DFT results

Task: estimate the RPBE result for the (100) surface of Ca3TlN (Pm-3m) (remark: on the Ca2N side of (100), next to Ca, N and Tl).
Answer: RPBE energy of N<sub>2</sub> fragments coadsorbed on neighboring sites 0.06 eV

Task: estimate the RPBE result for the (101) surface of Ru2Ir2PtB5 (Imm2) (remark: on the B side of (101), next to B and Ru).
Answer: RPBE energy of N<sub>2</sub> fragments coadsorbed on neighboring sites 1.28 eV

Q: What does RPBE give for the (111) surface of GdCo2Ni2B (Cmm2) (remark: on the Gd side of (111), next to B, Co, Gd and Ni)?
A: The RPBE energy of N<sub>2</sub> fragments coadsorbed on neighboring sites is -0.96 eV.

Q: What does RPBE give for the (010) facet of U<sub>2</sub>Tc (Cmmm, no. 65) (remark: on (010), next to Tc and U)?
A: The RPBE energy of N<sub>2</sub> fragments coadsorbed on neighboring sites is -2.36 eV and the RPBE transition-state energy for N<sub>2</sub> dissociation is -0.374 eV.

Q: What does RPBE give for the (110) surface of WMoSi4 (P4/mmm) (remark: on (110), next to Si and W)?
A: The RPBE energy of N<sub>2</sub> fragments coadsorbed on neighboring sites is -0.37 eV.

Task: estimate the RPBE result for the (001) facet of Mn<sub>5</sub>GeB<sub>2</sub> (I4/mcm, no. 140) (remark: on (001), next to Ge and Mn).
Answer: RPBE energy of N<sub>2</sub> fragments coadsorbed on neighboring sites -0.80 eV

Q: What does RPBE give for the (001) facet of Ti<sub>2</sub>AlGe<sub>3</sub> (Amm2, no. 38) (remark: on the second side of (001), next to Al, Ge and Ti)?
A: The RPBE energy of N<sub>2</sub> fragments coadsorbed on neighboring sites is -0.24 eV.

Task: estimate the RPBE result for the (010) facet of MgTi<sub>4</sub>N<sub>5</sub> (Immm, no. 71) (remark: on (010), next to N and Ti).
Answer: RPBE energy of N<sub>2</sub> fragments coadsorbed on neighboring sites 2.45 eV